According to one-shot HSE06 on r2SCAN+rVV10 orbitals and geometries, a freestanding HfO₂ membrane with (100) faces and 6 cation layers, derived from the polar oIII polymorph (Pca2_1) (polar axis c, in-plane lattice relaxed, with areas as cut, bare) (remark: not checked against measurements; the film left that phase as it relaxed, and what it became depends on the search; the k-mesh can miss a band edge) has an IP (average of both sides) of 9.28 eV, an electron affinity referenced to the mean vacuum level of the two surfaces of 3.29 eV and a theoretical energy gap (counting any surface states) of 6.0 eV.